compound  space group  case  functional  min. optical phonon freq. at Γ (imag. as negative) [cm⁻¹]
Be4Se3S  No. 215  -3% equibiaxial strain in (111)  GFN1-xTB (tight binding)  168.0